Computed values

We ran r2SCAN+rVV10 on an isolated Cu adatom on Al(111) with 25% Bi in the top layer (remark: the adatom is metastable, as it's lower once it enters or rearranges the surface; the adatom is partly embedded, or the surface buckles under it; the added element's arrangement is assumed) and found that its nearest-neighbor Al distance at the lowest-energy site is 2.40 Å, its height above the topmost atom of the clean surface at the most stable adsorption site is 0.53 Å, its q_Bader at the most stable adsorption site is -0.92 e and its adatom local spin magnetic moment, magnitude, by Hirshfeld analysis at the energetically most favorable site is 0.00 Bohr magnetons.